First-principles data

With one-shot HSE06 on r2SCAN+rVV10 orbitals and geometries, we obtain for a free-standing (100) slab of cubic (Fm-3m) ZrO2 with 8 cation layers (no adsorbates, symmetry imposed) (remark: not checked against measurements; keeps its phase only while its symmetry is held; the k-mesh can miss a band edge) a mean ionization potential (IP) of the top and bottom surfaces of 7.70 eV, a depth of the conduction band minimum below the vacuum level, averaged over both faces of 3.80 eV and a computed VBM–CBM gap (counting any surface states) of 3.9 eV.

With HSE06 on r2SCAN+rVV10 geometries, we obtain for a freestanding (001)-oriented monoclinic HfO2 (P21/c) thin film with a thickness of 6 cation layers (each surface carrying 4 added H2O per 26 Å²) (remark: this method missed its lab check; some molecules are loosely bound and turn easily; sensitive to the arrangement of H; the k-mesh can miss a band edge) an IP (bulk VBM, average of both sides) of 7.47 eV.

With r2SCAN+rVV10, we obtain for a free-standing (001) slab of polar orthorhombic (Pca21) Hf0.5Zr0.5O2 with 6 cation layers (spontaneous polarization along c, Hf/Zr/Hf/Zr plane sequence, 4 H2O/26 Å² adsorbed on each face, 1 H⁺/26 Å² shifted from the + face to the − face) (remark: not checked against measurements; some molecules are loosely bound and turn easily; sensitive to the arrangement of H; the k-mesh can miss a band edge) an ionization potential of the positively poled surface of 6.58 eV, an ionisation energy at the polarisation's negative face of 6.73 eV, an E_ea (positively polarised face) of 1.99 eV, an electron affinity E_vac − E_C on the side with negative bound polarization charge of 2.14 eV and a computed VBM–CBM gap (counting any surface states) of 4.6 eV.